Simulation summary

Crystal, Space group, System, Theory, Result
Zr3Co2Ga4, "P-6, No. 174", -, DFT (LDA), mean density of states in a window of roughly ±0.4 eV centred on E_F 0.578 states/eV per atom
Cs2NaCrF6 (110) surface, "Fm-3m, No. 225", 6.1 Å thick layer, HSEsol, conduction band minimum below the vacuum level 1.4 eV
Cs2LiAgBr3Cl, P4mm, -, DFT (r2SCAN), strong-absorption onset (α = 10 μm⁻¹) 4.543 eV; reflectance at 589 nm 8.349 %; optical constant n at 589 nm 1.813; Im(ñ) at 589 nm 0.000; optical constant n at 193 nm 2.336; Im(ñ) at 193 nm 0.400
SrPtGa3, I4mm, "Au substituting for Pt, 1 in 5", SevenNet-l3i5 (machine-learned potential), ΔE_sub 0.8 eV